DFT results

compound, symmetry, functional, remark, excess enthalpy over a mechanical mixture of P-3m1 RaCd2As2 and P-3m1 SrCd2As2 [meV/atom]
Ra2SrCd6As6, "P-31m, #162", LAK, doubtful: it includes the strain energy of another functional's geometry, 11.99